HISS run on interstitial H in amorphous In-Ga-Sn oxide (In:Ga:Sn = 4:1:1) (remark: a learned potential made the glass; the activation energy is too high, to judge by measurements on In-Ga-Zn oxides) finished: std. dev. over samples of the long-range hopping barrier from the deepest site, charge +1 = 0.16 eV
r²SCAN run on interstitial H in amorphous In-Si-Zn oxide (In:Si:Zn = 3:1:2) (remark: a learned potential made the glass; the activation energy is too high, to judge by measurements on In-Ga-Zn oxides) finished: std. dev. over samples of the long-range hopping barrier from the deepest site, charge +1 = 0.09 eV